DFT results

Calculations on monoclinic AgCu4NiSn2 (Pm, monoclinic) (+2% (010) biaxial strain) with WC yield a mean atomic volume of 14.9 Å³ per atom. Calculations on HgGaSbS (R3m) with PBEsol+D3(BJ) yield a mean atomic volume of 26.1 Å³ per atom.